Within rev-vdW-DF2, Si-terminated NbSi2(10-12) with one Nb atom 3.3 Å below the surface replaced by Mg (remark: this method missed its lab check on pure metals) is found to have a Mg_Nb defect formation energy with chemical potentials from solid Mg and solid Nb of 2.49 eV and an E_seg (vs. equivalent site 4.1 Å deep, negative when this site is preferred) of -0.34 eV.
Within rev-vdW-DF2, Sn in place of one Ru atom 3.0 Å below the Ru(10-10) surface (remark: this method missed its lab check on pure metals) is found to have a substitutional energy of Sn at the Ru site (reference states: crystalline α-Sn and Ru) of 1.00 eV and an E_seg (vs. equivalent site 4.6 Å deep, negative when this site is preferred) of 0.16 eV.
Within rev-vdW-DF2, substitutional In at a site 2.2 Å below the Ta(110) surface (remark: this method missed its lab check on pure metals) is found to have a substitution energy E_sub with InH3 gas minus 3/2 H2 as the In reservoir and solid Ta as the Ta reservoir of -1.35 eV and an E_seg (vs. equivalent site 4.6 Å deep, negative when this site is preferred) of 0.51 eV.
one In atom filling a single Al vacancy 2.1 Å beneath the Al/Ni-terminated (110) facet of NiAl was studied in rev-vdW-DF2 (remark: this method missed its lab check on pure metals), where its substitution energy E_sub with InH3 gas minus 3/2 H2 as the In reservoir and solid Al as the Al reservoir equals -0.50 eV and its E_seg (vs. equivalent site 4.2 Å deep, negative when this site is preferred) equals 0.08 eV.
one Br atom filling a single Co vacancy 1.9 Å beneath the Co/Si-terminated (110) facet of CoSi2 was studied in BEEF-vdW on rescaled rev-vdW-DF2 geometries (remark: the same calculation in rev-vdW-DF2 missed its lab check on pure metals; metastable, as the impurity lies over 1 eV lower away from the site), where its energy to replace cobalt with bromine, using ferromagnetic solid cobalt and gas-phase HBr minus ½ H2 as reservoirs equals 3.85 eV and its E_seg (vs. equivalent site 3.8 Å deep, negative when this site is preferred) equals -0.53 eV.
Mg in place of one Ta atom 4.2 Å below the Si-terminated TaSi2(10-12) surface was studied in rev-vdW-DF2 (remark: this method missed its lab check on pure metals), where its Mg_Ta defect formation energy with chemical potentials from solid Mg and solid Ta equals 2.75 eV.
Within r²SCAN+rVV10 on rescaled rev-vdW-DF2 geometries, substitutional Si at a site 3.8 Å below the Ir(100) surface (remark: the same calculation in rev-vdW-DF2 missed its lab check on pure metals; the real surface reconstructs, unlike this one) is found to have a Si_Ir defect formation energy with chemical potentials from solid Si and solid Ir of -0.24 eV.
Within RPBE on rescaled rev-vdW-DF2 geometries, Ta in place of one Ti atom 1.8 Å below the Si-terminated C54-TiSi2(111) surface (axes a < b < c) (remark: the same calculation in rev-vdW-DF2 missed its lab check on pure metals; the clean surface is partly reconstructed) is found to have a Ta_Ti defect formation energy with chemical potentials from solid Ta and solid Ti of 0.40 eV and an E_seg (vs. equivalent site 4.7 Å deep, negative when this site is preferred) of 0.16 eV.
Within BEEF-vdW on rescaled rev-vdW-DF2 geometries, one tungsten atom incorporated on the cobalt sublattice of CoAl at 2.1 Å below the Al/Co-terminated (110) face (remark: the same calculation in rev-vdW-DF2 missed its lab check on pure metals) is found to have a formation energy of substitutional W on the Co site, referenced to solid W and ferromagnetic solid Co of 2.09 eV and an E_seg (vs. equivalent site 4.1 Å deep, negative when this site is preferred) of -0.88 eV.
the Si-terminated Mo3Si(110) slab with one Al atom substituted for Si in its uppermost atomic plane was studied in RPBE on rescaled rev-vdW-DF2 geometries (remark: the same calculation in rev-vdW-DF2 missed its lab check on pure metals), where its Al_Si defect formation energy with chemical potentials from solid Al and solid Si equals 0.63 eV and its E_seg (vs. equivalent site 3.2 Å deep, negative when this site is preferred) equals 0.39 eV.
Within BEEF-vdW on rescaled rev-vdW-DF2 geometries, Ta in place of one Al atom 5.4 Å below the Al-terminated Al3Ti(110) surface (remark: the same calculation in rev-vdW-DF2 missed its lab check on pure metals) is found to have a Ta_Al defect formation energy with chemical potentials from solid Ta and solid Al of 1.28 eV.
Within RPBE on rescaled rev-vdW-DF2 geometries, a substitutional Zn atom in the top layer of Mo(100) (remark: the same calculation in rev-vdW-DF2 missed its lab check on pure metals) is found to have a Zn_Mo defect formation energy with chemical potentials from solid Zn and solid Mo of -1.09 eV and an E_seg (vs. equivalent site 4.6 Å deep, negative when this site is preferred) of -1.98 eV.